Pd4Ni2Si7Ge in Cm by HSE12s (remark: doubtful: it includes the strain energy of another functional's geometry) → E_mix (ref. Pd₂NiGe₄ and Pd₂NiSi₄, both R3̄m) -0.219 meV per atom